Task: estimate the r2SCAN+rVV10 result for RbErZnSe3 (#63) (remark: 4f levels left out).
Answer: calculated E_gap 2.6 eV

Task: estimate the r2SCAN+rVV10 result for PtTe (#166).
Answer: mass density 11.69 g cm⁻³, energy above the lowest-energy combination of other phases -8 meV per atom, cohesive energy (E_coh) 4.68 eV atom⁻¹ and D(EF) 0.44 per eV per atom

Q: What does r²SCAN give for the (011) surface of Cr2B (Fddd) (no spin)?
A: The surface energy is 3.6 J/m2.

Task: estimate the r²SCAN result for Rh2ZnGe (#225).
Answer: magnetic moment 0.0 Bohr magnetons per atom